{"formula": "amorphous SiO2 between TiN(001) electrodes with 1.7 more O per nm²", "case": "O vacancy (3.9 Å into the amorphous SiO2 from the electrode's outer plane; nearest its centre are Si at 1.4 Å, Si at 1.5 Å and O at 2.2 Å) in a stack", "xc": "PBEsol on r²SCAN geometries", "remark": "atoms' shifts narrowly missed their lab check; one small model of the interface", "defect-induced initial-state ΔE_B(O 1s) for one atom at a distance of 2.7 Å from the defect center [eV]": 0.04, "defect-induced initial-state ΔE_B(O 1s) for one atom at a distance of 2.8 Å from the defect center [eV]": 0.12, "defect-induced initial-state ΔE_B(Si 2p) for one atom at a distance of 3.0 Å from the defect center [eV]": -0.06, "defect-induced initial-state ΔE_B(O 1s) for one atom at a distance of 3.0 Å from the defect center [eV]": -0.05, "defect-induced initial-state ΔE_B(O 1s) for one atom at a distance of 3.2 Å from the defect center [eV]": 0.00, "defect-induced initial-state ΔE_B(Si 2p) for one atom at a distance of 3.3 Å from the defect center [eV]": 0.01}
{"formula": "Mo(110)/m-HfO2(010)/Mo(110) MIM structure with 5.6 added oxygen atoms per nm²", "case": "interstitial O (3.8 Å into the monoclinic HfO2(010) from the electrode's outer plane; nearest its centre are O at 0.0 Å, Hf at 2.1 Å and Hf at 2.1 Å) in a stack", "xc": "PBEsol on r²SCAN geometries", "remark": "atoms' shifts narrowly missed their lab check; one small model of the interface; includes a wider rearrangement of the stack; atoms move off their sites", "defect-induced initial-state ΔE_B(O 1s) for one atom at a distance of 2.8 Å from the defect center [eV]": -0.05, "change in O 1s binding energy on introducing the defect (initial-state model, single atom, lower in value of 2 kinds of site 2.9 Å from the defect centre) [eV]": -0.12, "defect-induced ΔE_B(O 1s) (initial state, one atom 2.9 Å from the defect center, higher of 2 distinct values there) [eV]": -0.04, "change in O 1s binding energy on introducing the defect (initial-state model, single atom, lower in value of 2 kinds of site 3.0 Å from the defect centre) [eV]": 0.15, "defect-induced ΔE_B(O 1s) (initial state, one atom 3.0 Å from the defect center, higher of 2 distinct values there) [eV]": 0.42, "defect-induced initial-state ΔE_B(O 1s) for one atom at a distance of 3.3 Å from the defect center [eV]": -0.03}
{"formula": "ZrO2 on Si(001) with an interfacial SiO2 layer", "case": "Si dangling bond (backed by three Si) (charge 0; spin moment 1 μB; 0.6 Å into the Si from the Si/SiO2 interface at the channel's upper face; nearest its centre are Si at 0.0 Å, Si at 2.3 Å and Si at 2.4 Å) in a stack", "xc": "PBEsol on HSE06 geometries", "remark": "atoms' shifts narrowly missed their lab check; one small model of the interface", "defect-induced initial-state ΔE_B(O 1s) for one atom at a distance of 4.4 Å from the defect center [eV]": 0.00}
{"formula": "a-HfO2/a-SiO2 stack", "case": "O vacancy with added 2 H (charge +4; 0.3 Å into the amorphous HfO2 from the interface; nearest its centre are H at 2.2 Å, O at 2.3 Å and O at 2.3 Å) in a stack", "xc": "PBEsol on HSE06 geometries", "remark": "atoms' shifts narrowly missed their lab check; one small model of the interface; includes a wider rearrangement of the stack; an unsure alignment; the passivant doesn't stay bonded at the defect", "change in O 1s binding energy on introducing the defect (initial-state model, single atom, lower in value of 2 kinds of site 2.3 Å from the defect centre) [eV]": 0.42, "defect-induced ΔE_B(O 1s) (initial state, one atom 2.3 Å from the defect center, higher of 2 distinct values there) [eV]": 1.57, "defect-induced initial-state ΔE_B(O 1s) for one atom at a distance of 2.6 Å from the defect center [eV]": 0.72, "defect-induced initial-state ΔE_B(O 1s) for one atom at a distance of 2.7 Å from the defect center [eV]": 3.32, "defect-induced initial-state ΔE_B(Si 2p) for one atom at a distance of 2.7 Å from the defect center [eV]": 2.06, "defect-induced initial-state ΔE_B(Hf 4f) for one atom at a distance of 2.9 Å from the defect center [eV]": 0.95}
{"formula": "a-Al2O3/a-InGaZn4O7 stack", "case": "O vacancy (charge +2; 1.4 Å into the amorphous InGaZn4O7 from the interface; nearest its centre are O at 2.1 Å, In at 2.3 Å and In at 2.4 Å) in a stack", "xc": "PBEsol on HSE06 geometries", "remark": "atoms' shifts narrowly missed their lab check; one small model of the interface", "defect-induced initial-state ΔE_B(O 1s) for one atom at a distance of 2.8 Å from the defect center [eV]": 0.71, "defect-induced initial-state ΔE_B(O 1s) for one atom at a distance of 3.0 Å from the defect center [eV]": 0.67, "change in O 1s binding energy on introducing the defect (initial-state model, single atom, lower in value of 2 kinds of site 3.2 Å from the defect centre) [eV]": 0.44, "defect-induced ΔE_B(O 1s) (initial state, one atom 3.2 Å from the defect center, higher of 2 distinct values there) [eV]": 0.65, "defect-induced initial-state ΔE_B(Al 2p) for one atom at a distance of 3.3 Å from the defect center [eV]": 0.51, "defect-induced O 1s core-level binding energy shift (initial-state approximation, mean of 2 atoms at 3.4 Å from the defect centre, lower-valued of 2 groups there) [eV]": 0.45}
{"formula": "HfO2-covered Si(001)", "case": "Si dangling bond (backed by two Si and one O) with B in place of the Si (charge 0; 0.9 Å into the Si from the interface; nearest its centre are B at 0.0 Å, O at 1.4 Å and Si at 2.1 Å) in a stack", "xc": "PBEsol on HSE06 geometries", "remark": "atoms' shifts narrowly missed their lab check; one small model of the interface", "defect-induced initial-state ΔE_B(O 1s) for one atom at a distance of 1.4 Å from the defect center [eV]": 0.45, "mean initial-state Si 2p core-electron binding energy shift (ΔCEBE) induced by the defect on 2 atoms lying 2.1 Å from its centre [eV]": -0.04, "defect-induced initial-state ΔE_B(Si 2p) for one atom at a distance of 2.8 Å from the defect center [eV]": 0.17, "defect-induced initial-state ΔE_B(Si 2p) for one atom at a distance of 3.1 Å from the defect center [eV]": 0.02, "defect-induced initial-state ΔE_B(Si 2p) for one atom at a distance of 3.3 Å from the defect center [eV]": 0.00, "mean initial-state Si 2p core-electron binding energy shift (ΔCEBE) induced by the defect on 3 atoms lying 3.7 Å from its centre [eV]": 0.01}
{"formula": "a-HfO2/a-Al2O3 stack", "case": "interstitial H (charge +1; 0.6 Å into the amorphous HfO2 from the interface; nearest its centre are H at 0.0 Å, O at 1.0 Å and O at 1.6 Å) in a stack", "xc": "PBEsol on HSE06 geometries", "remark": "atoms' shifts narrowly missed their lab check; one small model of the interface; includes a wider rearrangement of the stack", "change in O 1s binding energy on introducing the defect (initial-state model, single atom, lower in value of 2 kinds of site 3.2 Å from the defect centre) [eV]": 0.00, "defect-induced ΔE_B(O 1s) (initial state, one atom 3.2 Å from the defect center, higher of 2 distinct values there) [eV]": 0.10, "defect-induced initial-state ΔE_B(Al 2p) for one atom at a distance of 3.2 Å from the defect center [eV]": 0.14, "defect-induced initial-state ΔE_B(O 1s) for one atom at a distance of 3.3 Å from the defect center [eV]": 0.18}
{"formula": "a-HfO2/a-In3GaZn2O8 stack", "case": "O vacancy (charge 0; 0.7 Å into the amorphous In3GaZn2O8 from the interface; nearest its centre are In at 1.6 Å, In at 2.2 Å and In at 2.4 Å) in a stack", "xc": "PBEsol on HSE06 geometries", "remark": "atoms' shifts narrowly missed their lab check; one small model of the interface", "change in O 1s binding energy on introducing the defect (initial-state model, single atom, lower in value of 2 kinds of site 2.8 Å from the defect centre) [eV]": 0.08, "defect-induced ΔE_B(O 1s) (initial state, one atom 2.8 Å from the defect center, higher of 2 distinct values there) [eV]": 0.20, "defect-induced initial-state ΔE_B(O 1s) for one atom at a distance of 3.0 Å from the defect center [eV]": 0.20, "defect-induced initial-state ΔE_B(O 1s) for one atom at a distance of 3.1 Å from the defect center [eV]": 0.00, "change in O 1s binding energy on introducing the defect (initial-state model, single atom, lower in value of 2 kinds of site 3.2 Å from the defect centre) [eV]": -0.03, "mean initial-state O 1s core-level shift (CLS) in binding energy due to the defect for 2 atoms at 3.2 Å from its centre (higher in value of 2 inequivalent sets there) [eV]": 0.13}
{"formula": "HfO2 on Si(110) with an interfacial SiO2 layer", "case": "O vacancy (charge 0; 4.8 Å into the amorphous HfO2 from the SiO2/HfO2 interface nearest the channel's upper face; nearest its centre are Hf at 1.9 Å, Hf at 2.1 Å and O at 2.5 Å) in a stack", "xc": "PBEsol on HSE06 geometries", "remark": "atoms' shifts narrowly missed their lab check; one small model of the interface", "defect-induced ΔE_B(O 1s) (initial state, one atom 2.8 Å from the defect center, higher of 2 distinct values there) [eV]": 0.08, "change in O 1s binding energy on introducing the defect (initial-state model, single atom, lower in value of 2 kinds of site 3.0 Å from the defect centre) [eV]": 0.01, "mean initial-state O 1s core-level shift (CLS) in binding energy due to the defect for 2 atoms at 3.0 Å from its centre (higher in value of 2 inequivalent sets there) [eV]": 0.15, "mean initial-state O 1s core-electron binding energy shift (ΔCEBE) induced by the defect on 2 atoms lying 3.1 Å from its centre [eV]": -0.01, "mean initial-state Hf 4f core-electron binding energy shift (ΔCEBE) induced by the defect on 2 atoms lying 3.3 Å from its centre [eV]": 0.01, "defect-induced initial-state ΔE_B(O 1s) for one atom at a distance of 3.3 Å from the defect center [eV]": 0.14}
{"formula": "a-Al2O3/a-InGaZnO4 stack", "case": "O vacancy (charge +2; 3.9 Å into the amorphous InGaZnO4 from the interface; nearest its centre are O at 1.7 Å, Ga at 1.8 Å and O at 1.8 Å) in a stack", "xc": "PBEsol on HSE06 geometries", "remark": "atoms' shifts narrowly missed their lab check; one small model of the interface; includes a wider rearrangement of the stack; an unsure alignment", "defect-induced initial-state ΔE_B(O 1s) for one atom at a distance of 2.5 Å from the defect center [eV]": 0.28, "defect-induced initial-state ΔE_B(Ga 2p) for one atom at a distance of 2.7 Å from the defect center [eV]": 0.38, "change in O 1s binding energy on introducing the defect (initial-state model, single atom, lower in value of 2 kinds of site 3.0 Å from the defect centre) [eV]": -0.29, "defect-induced ΔE_B(O 1s) (initial state, one atom 3.0 Å from the defect center, higher of 2 distinct values there) [eV]": 0.23, "defect-induced initial-state ΔE_B(In 3d) for one atom at a distance of 3.1 Å from the defect center [eV]": -0.23, "change in O 1s binding energy on introducing the defect (initial-state model, single atom, lower in value of 2 kinds of site 3.2 Å from the defect centre) [eV]": 0.00}
{"formula": "a-Al2O3/a-In3GaZn2O8 stack", "case": "O vacancy with added N (charge +3; spin moment 2 μB; 1.1 Å into the amorphous In3GaZn2O8 from the interface; nearest its centre are N at 0.0 Å, O at 1.2 Å and Al at 1.9 Å) in a stack", "xc": "PBEsol on HSE06 geometries", "remark": "atoms' shifts narrowly missed their lab check; one small model of the interface; includes a wider rearrangement of the stack; atoms move off their sites", "defect-induced ΔE_B(O 1s) (initial state, one atom 3.0 Å from the defect center, 2nd highest of 3 distinct values there) [eV]": 0.83, "initial-state O 1s core-electron binding energy shift (ΔCEBE) induced by the defect on one atom lying 3.0 Å from its centre, the highest in value of 3 classes at that radius [eV]": 2.06, "defect-induced initial-state ΔE_B(Ga 2p) for one atom at a distance of 3.0 Å from the defect center [eV]": 0.66, "defect-induced initial-state ΔE_B(O 1s) for one atom at a distance of 3.2 Å from the defect center [eV]": 0.74, "defect-induced O 1s core-level binding energy shift (initial-state approximation, mean of 2 atoms at 3.5 Å from the defect centre, lower-valued of 2 groups there) [eV]": 0.32, "defect-induced ΔE_B(O 1s) (initial state, one atom 3.5 Å from the defect center, higher of 2 distinct values there) [eV]": 0.48}
{"formula": "a-SiO2/a-InGaZnO4 stack", "case": "O vacancy with added N (charge 0; spin moment 1 μB; 1.3 Å into the amorphous InGaZnO4 from the interface; nearest its centre are N at 0.0 Å, Ga at 1.9 Å and In at 2.2 Å) in a stack", "xc": "PBEsol on HSE06 geometries", "remark": "atoms' shifts narrowly missed their lab check; one small model of the interface", "defect-induced initial-state ΔE_B(O 1s) for one atom at a distance of 3.4 Å from the defect center [eV]": 0.06, "defect-induced initial-state ΔE_B(Zn 2p) for one atom at a distance of 3.5 Å from the defect center [eV]": 0.09}
{"formula": "SiO2-covered Si(110)", "case": "Si dangling bond (backed by two O and one Si) with added NH2 (charge 0; 1.7 Å into the amorphous SiO2 from the interface; nearest its centre are N at 0.3 Å, H at 1.1 Å and H at 1.1 Å) in a stack", "xc": "PBEsol on HSE06 geometries", "remark": "atoms' shifts narrowly missed their lab check; one small model of the interface", "defect-induced initial-state ΔE_B(O 1s) for one atom at a distance of 4.3 Å from the defect center [eV]": 0.06}
{"formula": "SiO2 on (110)-oriented Si0.75Ge0.25 strained to match the silicon lattice", "case": "Si dangling bond (backed by two O and one Si) with added Cl (charge 0; 1.8 Å into the amorphous SiO2 from the interface; nearest its centre are Cl at 1.0 Å, Si at 1.0 Å and O at 2.1 Å) in a stack", "xc": "PBEsol on HSE06 geometries", "remark": "atoms' shifts narrowly missed their lab check; one small model of the interface", "defect-induced initial-state ΔE_B(O 1s) for one atom at a distance of 3.4 Å from the defect center [eV]": -0.12, "defect-induced initial-state ΔE_B(Si 2p) for one atom at a distance of 3.5 Å from the defect center [eV]": 0.01, "change in O 1s binding energy on introducing the defect (initial-state model, single atom, lower in value of 2 kinds of site 3.7 Å from the defect centre) [eV]": -0.14, "defect-induced ΔE_B(O 1s) (initial state, one atom 3.7 Å from the defect center, higher of 2 distinct values there) [eV]": 0.07, "defect-induced initial-state ΔE_B(Si 2p) for one atom at a distance of 3.7 Å from the defect center [eV]": 0.07, "defect-induced initial-state ΔE_B(Si 2p) for one atom at a distance of 3.8 Å from the defect center [eV]": -0.02}
{"formula": "SiO2 on (001)-oriented Si0.5Ge0.5 strained to match the silicon lattice", "case": "O vacancy (charge 0; 2.7 Å into the amorphous SiO2 from the interface; nearest its centre are Si at 1.2 Å, Si at 1.5 Å and O at 2.1 Å) in a stack", "xc": "PBEsol on HSE06 geometries", "remark": "atoms' shifts narrowly missed their lab check; one small model of the interface; the alloy is an ordered stand-in", "defect-induced ΔE_B(O 1s) (initial state, one atom 2.5 Å from the defect center, higher of 2 distinct values there) [eV]": 0.01, "defect-induced initial-state ΔE_B(O 1s) for one atom at a distance of 2.6 Å from the defect center [eV]": -0.04, "defect-induced initial-state ΔE_B(O 1s) for one atom at a distance of 3.2 Å from the defect center [eV]": 0.06, "defect-induced initial-state ΔE_B(Si 2p) for one atom at a distance of 3.4 Å from the defect center [eV]": 0.12, "defect-induced initial-state ΔE_B(Si 2p) for one atom at a distance of 3.7 Å from the defect center [eV]": 0.05, "defect-induced initial-state ΔE_B(O 1s) for one atom at a distance of 3.7 Å from the defect center [eV]": 0.01}
{"formula": "layer of (100)-oriented o-Hf0.5Zr0.5O2 with an amorphous SiO2 underlayer", "case": "O vacancy with 2 La in place of Hf and Zr beside it (charge 0; 0.8 Å into the orthorhombic Hf0.5Zr0.5O2 from the interface; nearest its centre are La at 1.8 Å, O at 1.9 Å and La at 2.1 Å) in a stack", "xc": "PBEsol on HSE06 geometries", "remark": "atoms' shifts narrowly missed their lab check; one small model of the interface; the alloy is an ordered stand-in; includes a wider rearrangement of the stack; atoms move off their sites", "defect-induced initial-state ΔE_B(O 1s) for one atom at a distance of 3.0 Å from the defect center [eV]": -0.58, "defect-induced initial-state ΔE_B(Si 2p) for one atom at a distance of 3.0 Å from the defect center [eV]": 0.46, "change in O 1s binding energy on introducing the defect (initial-state model, single atom, lower in value of 2 kinds of site 3.2 Å from the defect centre) [eV]": -0.13, "defect-induced ΔE_B(O 1s) (initial state, one atom 3.2 Å from the defect center, higher of 2 distinct values there) [eV]": 0.04, "defect-induced initial-state ΔE_B(O 1s) for one atom at a distance of 3.3 Å from the defect center [eV]": -0.29, "defect-induced initial-state ΔE_B(Hf 4f) for one atom at a distance of 3.4 Å from the defect center [eV]": -0.07}
{"formula": "Si4O5N2 on Si(001)", "case": "N vacancy (charge +1; 0.4 Å into the amorphous Si4O5N2 from the interface; nearest its centre are O at 0.1 Å, Si at 1.6 Å and Si at 1.8 Å) in a stack", "xc": "PBEsol on HSE06 geometries", "remark": "atoms' shifts narrowly missed their lab check; one small model of the interface; atoms move off their sites", "defect-induced initial-state ΔE_B(O 1s) for one atom at a distance of 3.5 Å from the defect center [eV]": 0.44, "defect-induced initial-state ΔE_B(Si 2p) for one atom at a distance of 3.6 Å from the defect center [eV]": 0.29, "defect-induced initial-state ΔE_B(Si 2p) for one atom at a distance of 3.7 Å from the defect center [eV]": 0.40, "defect-induced initial-state ΔE_B(Si 2p) for one atom at a distance of 3.8 Å from the defect center [eV]": 0.49, "defect-induced initial-state ΔE_B(Si 2p) for one atom at a distance of 3.9 Å from the defect center [eV]": 0.36}
{"formula": "layer of (100)-oriented o-Hf0.5Zr0.5O2 with an amorphous Al2O3 underlayer", "case": "O vacancy (charge 0; at the interface; nearest its centre are Hf at 2.1 Å, Al at 2.2 Å and Zr at 2.2 Å) in a stack", "xc": "PBEsol on HSE06 geometries", "remark": "atoms' shifts narrowly missed their lab check; one small model of the interface; the alloy is an ordered stand-in", "defect-induced initial-state ΔE_B(O 1s) for one atom at a distance of 2.6 Å from the defect center [eV]": 0.12, "change in O 1s binding energy on introducing the defect (initial-state model, single atom, lower in value of 2 kinds of site 2.7 Å from the defect centre) [eV]": 0.12, "defect-induced ΔE_B(O 1s) (initial state, one atom 2.7 Å from the defect center, higher of 2 distinct values there) [eV]": 0.25, "defect-induced initial-state ΔE_B(Al 2p) for one atom at a distance of 2.8 Å from the defect center [eV]": -0.03, "mean initial-state O 1s core-electron binding energy shift (ΔCEBE) induced by the defect on 2 atoms lying 2.8 Å from its centre [eV]": -0.01, "defect-induced initial-state ΔE_B(O 1s) for one atom at a distance of 3.1 Å from the defect center [eV]": 0.02}
{"formula": "a-Al2O3/1L-WSe2 heterostructure", "case": "O dangling bond (backed by two Al) (charge -1; 1.3 Å into the amorphous Al2O3 from the interface; nearest its centre are O at 0.0 Å, Al at 1.7 Å and Al at 1.7 Å) in a stack", "xc": "PBEsol on HSE06+D3(BJ) geometries", "remark": "atoms' shifts narrowly missed their lab check; one small model of the interface", "defect-induced initial-state ΔE_B(O 1s) for one atom at a distance of 2.9 Å from the defect center [eV]": -0.34, "defect-induced initial-state ΔE_B(O 1s) for one atom at a distance of 3.0 Å from the defect center [eV]": -0.56, "defect-induced initial-state ΔE_B(Al 2p) for one atom at a distance of 3.1 Å from the defect center [eV]": -0.04, "defect-induced initial-state ΔE_B(Se 3d) for one atom at a distance of 3.2 Å from the defect center [eV]": -0.23, "defect-induced initial-state ΔE_B(O 1s) for one atom at a distance of 3.3 Å from the defect center [eV]": -0.44, "defect-induced initial-state ΔE_B(Se 3d) for one atom at a distance of 3.4 Å from the defect center [eV]": -0.25}
{"formula": "amorphous Al2O3 on amorphous InGa3Zn2O8", "case": "O vacancy (charge +2; 0.2 Å into the amorphous InGa3Zn2O8 from the interface; nearest its centre are O at 1.9 Å, O at 2.2 Å and Al at 2.2 Å) in a stack", "xc": "PBEsol on HSE06 geometries", "remark": "atoms' shifts narrowly missed their lab check; one small model of the interface; includes a wider rearrangement of the stack", "defect-induced ΔE_B(O 1s) (initial state, one atom 3.2 Å from the defect center, higher of 2 distinct values there) [eV]": 0.66, "change in O 1s binding energy on introducing the defect (initial-state model, single atom, lower in value of 2 kinds of site 3.3 Å from the defect centre) [eV]": 0.25, "defect-induced ΔE_B(O 1s) (initial state, one atom 3.3 Å from the defect center, higher of 2 distinct values there) [eV]": 0.79, "defect-induced initial-state ΔE_B(Ga 2p) for one atom at a distance of 3.3 Å from the defect center [eV]": 0.10, "defect-induced initial-state ΔE_B(Zn 2p) for one atom at a distance of 3.6 Å from the defect center [eV]": 0.52}
{"formula": "a-ZrO2/a-Al2O3 stack", "case": "O vacancy (charge -1; spin moment 1 μB; 0.1 Å into the amorphous Al2O3 from the interface; nearest its centre are Al at 1.7 Å, Zr at 2.0 Å and Zr at 2.2 Å) in a stack", "xc": "PBEsol on HSE06 geometries", "remark": "atoms' shifts narrowly missed their lab check; one small model of the interface", "defect-induced ΔE_B(O 1s) (initial state, one atom 3.0 Å from the defect center, 2nd highest of 3 distinct values there) [eV]": -0.28, "initial-state O 1s binding-energy shift caused by the defect (mean over 2 atoms 3.0 Å from the defect's centre, the highest in value of 3 sorts there) [eV]": -0.21, "change in O 1s binding energy on introducing the defect (initial-state model, single atom, lower in value of 2 kinds of site 3.1 Å from the defect centre) [eV]": -0.28, "defect-induced ΔE_B(O 1s) (initial state, one atom 3.1 Å from the defect center, higher of 2 distinct values there) [eV]": -0.10, "defect-induced initial-state ΔE_B(O 1s) for one atom at a distance of 3.3 Å from the defect center [eV]": -0.32, "change in O 1s binding energy on introducing the defect (initial-state model, single atom, lower in value of 2 kinds of site 3.4 Å from the defect centre) [eV]": -0.24}